DFT results

formula & system & method & remark & result \\
\hline
a-Si3N4 with an areal density of 4.3 per nm² for NH2 and 4.3 per nm² for NH & reaction [C2H3O2]* + MoF6 → F* + [C2H3O2]MoF5 at a full inhibitor layer of acetic acid (bound by AcOH + NH2* → C2H3O2* + NH3; 4.3 per nm²), in-plane cell area 1.16 nm², pressure of the gas 10 Pa & transition-state theory on optB88-vdW//r²SCAN+rVV10 & not checked against measurements; from a constrained structure, not a true saddle; its edge-sharing tetrahedra may be unusually reactive; one patch of a glass that a learned potential made; the slab has a lower form; with estimated vibrations & log10 of the rate constant of the reaction from the adsorbed state in s⁻¹ (400 °C) 2.2 \\
amorphous SiO2 with 4.1 OH per nm² & reaction O-H* + Ru(PhEt)(Et-chd) → O-Ru(PhEt)(Et-chd·H)* (Ru(PhEt)(Et-chd) = (1-ethyl-1,4-cyclohexadiene)(ethylbenzene)ruthenium) at a full inhibitor layer of butylphosphonic acid (bound by BuPO3H2 + OH* → PC4H10O3* + H2O; 3.4 per nm²), less one molecule per cell,, 1.45 nm² cell, gas at 10 Pa & transition-state theory on optB88-vdW//r²SCAN+rVV10 & not checked against measurements; a spectator ligand has slipped on or left its metal; an unconfirmed saddle; one patch of a glass that a learned potential made; the slab has a lower form; with estimated vibrations & log10 of the rate constant of the reaction from the adsorbed state in s⁻¹ (250 °C) -3.2 \\
(0001) face of ruthenium with atomic oxygen adsorbed in one of every four hcp hollows (2×2 periodicity) & reaction MoO2Cl2 → MoOCl2* + O*, in-plane cell area 1.01 nm², pressure of the gas 10 Pa & transition-state theory on optB88-vdW//r²SCAN+rVV10 & r2SCAN+rVV10 missed its lab check on sticking probabilities; a higher saddle may lie on the way; with estimated vibrations & log10 of the rate constant of the reaction from the adsorbed state in s⁻¹ (250 °C) 6.9 \\
bare TiN(100) & reaction SiPh(OMe)3 → SiPh(OMe)2* + OMe* (SiPh(OMe)3 = trimethoxy(phenyl)silane), 1.16 nm² cell, gas at 10 Pa & transition-state theory on optB88-vdW//r²SCAN+rVV10 & r2SCAN+rVV10 missed its lab check on sticking probabilities; crowded by its periodic images & log10 of the rate constant of the reaction from the adsorbed state in s⁻¹ (250 °C) 5.1 \\
a-HfO2 with a surface OH coverage of 6.7 per nm² & reaction [C4H9O3P]H* + HfCp(NMe2)3 → [C4H9O3P]Hf(C5H5)(NMe2)2* + HNMe2 (HfCp(NMe2)3 = (cyclopentadienyl)tris(dimethylamido)hafnium) at a full inhibitor layer of butylphosphonic acid (bound by BuPO3H2 + OH* → PC4H10O3* + H2O; 3.3 per nm²), less one molecule per cell,, in-plane cell area 1.19 nm², pressure of the gas 10 Pa & transition-state theory on rev-vdW-DF2//r²SCAN+rVV10 & not checked against measurements; from a constrained structure, not a true saddle; one patch of a glass that a learned potential made; with estimated vibrations & log10 of the rate constant of the reaction from the adsorbed state in s⁻¹ (250 °C) 4.1 \\
a-Al2O3 with a surface OH coverage of 7.2 per nm² & reaction tBuCOOH → O2CtBu* + H* (by O-H scission; tBuCOOH = pivalic acid), in-plane cell area 1.11 nm², pressure of the gas 10 Pa & transition-state theory on ωB97M-V//r²SCAN+rVV10 & r2SCAN+rVV10 missed its lab check on sticking probabilities; includes a surface proton's move; one patch of a glass that a learned potential made; the slab has a lower form; with estimated vibrations & log10 of the rate constant of the reaction from the adsorbed state in s⁻¹ (250 °C) 9.3 \\
clean (110) facet of W & reaction ethanedithiol → S* + C2H4* + S* + H* + H* (in which further bonds part too; ethanedithiol = 1,2-ethanedithiol), in-plane cell area 1.13 nm², pressure of the gas 10 Pa & transition-state theory on rev-vdW-DF2//r²SCAN+rVV10 & this method missed its lab check on sticking probabilities; other bonds change too; the saddle covers only part of the step; the saddle may be that of another motion; with estimated vibrations & log10 of the rate constant of the reaction from the adsorbed state in s⁻¹ (250 °C) 11.0 \\
a-TiO2 with a surface OH coverage of 4.1 per nm² & reaction [C5H7O2]* + Ru(tmm)(CO)3 → [C5H7O2]Ru(tmm)(CO)2* + CO (Ru(tmm)(CO)3 = tricarbonyl(trimethylenemethane)ruthenium) at a full inhibitor layer of acetylacetone (enol) (bound by Hacac + OH* → C5H7O2* + H2O; 2.0 per nm²), less one molecule per cell,, in-plane cell area 1.46 nm², pressure of the gas 10 Pa & transition-state theory on rev-vdW-DF2//r²SCAN+rVV10 & not checked against measurements; an unconfirmed saddle; one patch of a glass that a learned potential made; with estimated vibrations & log10 of the rate constant of the reaction from the adsorbed state in s⁻¹ (250 °C) -6.4 \\
clean (111) facet of Cu & reaction HfCl4 → HfCl3* + Cl* at a full inhibitor layer of hexafluoroacetylacetone (enol) (bound by Hhfac → C5HO2F6* + ½ H2; 2.7 per nm²), in-plane cell area 1.48 nm², pressure of the gas 10 Pa & transition-state theory on rev-vdW-DF2//r²SCAN+rVV10 & not checked against measurements; from a constrained structure, not a true saddle; the inhibitors move aside, over an unknown barrier; the top may be a constrained point on the way into the layer; with estimated vibrations & log10 of the rate constant of the reaction from the adsorbed state in s⁻¹ (250 °C) 3.9 \\
clean (110) facet of Mo & reaction Mo(NtBu)2(NMe2)2 → Mo(NtBu)(NMe2)2* + NtBu* (Mo(NtBu)2(NMe2)2 = bis(tert-butylimido)bis(dimethylamido)molybdenum) at a full inhibitor layer of pyridine (bound by pyridine → C5H4N* + ½ H2; 4.6 per nm²), less one molecule per cell,, in-plane cell area 1.54 nm², pressure of the gas 10 Pa & transition-state theory on optB88-vdW//r²SCAN+rVV10 & not checked against measurements; from a constrained structure, not a true saddle; its electronic state is in doubt; the inhibitors move aside, over an unknown barrier; with estimated vibrations & log10 of the rate constant of the reaction from the adsorbed state in s⁻¹ (250 °C) -38.3 \\